formula & case & functional & remark & result \\
\hline
a single Fe adatom at a B step (with a triangular microfacet) of Ag(111) & - & transition-state theory on r2SCAN+rVV10 & this method missed its lab check on barriers & jump rate per path over the step edge to the lower terrace at 25 °C 7300 s⁻¹; jump rate per path over the step edge to the lower terrace at 100 °C 380000 s⁻¹; jump rate per path over the step edge to the lower terrace at 250 °C 3.5e+07 s⁻¹; jump rate per path over the step edge to the lower terrace at 400 °C 4.2e+08 s⁻¹ \\
second intermediate in the aqueous oxidation of the Si-Si bond of SiF3-SiH3 (a cluster model of silicon) by H2O2 with F⁻ & 3 further explicit waters, etchant at 1 mol/L, its parts already together, multistep oxidation; at this point: adduct & B3LYP-D4/C-PCM & - & Si-Si bond distance (bond to the leaving group) 2.397 angstrom; length of the new Si-O bond 1.832 angstrom; entering group–reaction centre–leaving group bond angle 86 degrees \\
the aqueous oxidation of the Si-Si bond of Si(OH)3-Si(SiH3)3 (a cluster model of silicon) by HO2⁻ & 3 further explicit waters, etchant at 1 mol/L, multistep oxidation & r2SCAN-D4/SMD//B3LYP-D4 & this method missed its lab check; the change with temperature is unreliable & decadic logarithm of the Eyring–Polanyi rate per bond in s⁻¹ at 80 °C with etchant at 1 mol dm⁻³ 6.0 \\
Sc–N bond cleavage in Sc(OH)$_{2}$(H$_{2}$O)-NHSc(OH)$_{2}$(H$_{2}$O) (a cluster model of ScN) by HCl in aqueous solution & 3 additional explicit water molecules, 1 M preassociated etchant, incoming ligand binds to the metal first & ωB97M-V/SMD//B3LYP-D4 & this method missed its lab check; includes the metal's uptake of water; the metal may hold too few waters; forms with a further bridge, which can be much lower, were left out & relative Gibbs energy of TS1 (Sc-Cl formation, 25 °C, separated reactants taken as zero) -95.6 kJ/mol; Gibbs energy ΔG of the post-reactive complex relative to the reactants at infinite separation (25 °C) -186.8 kJ/mol \\